DFT results

[r²SCAN+rVV10] alpha-cristobalite SiO2 (101) surface carrying 4.9 × 10¹⁴ single silanols/cm², band of the bend of OH bonded to Si (mixed with the Si-O stretch of OH bonded to Si; motion of the slab's own bonds; 2 modes per cell) at the reacting site after the step O-HfI3* + H → O-HfI2* + HI (earlier: HfI4 binds at O-H and loses I as HI), 1.6 nm² cell (remark: not checked against measurements; the product may have lower forms): out-of-plane IR intensity per cell = 56 km/mol
[GGA-PBEsol] clean Si(001)-2×1, band of the Si-H stretch of SiH bonded to Ge and two Si (one mode per cell) at the reacting site after the step Ge2H6(g) → Ge2H5* + H* (at the two atoms of one dimer (bare Si and bare Ge)), 2.4 nm² cell (remark: not checked against measurements; the product may have lower forms): out-of-plane IR intensity per cell = 11 km/mol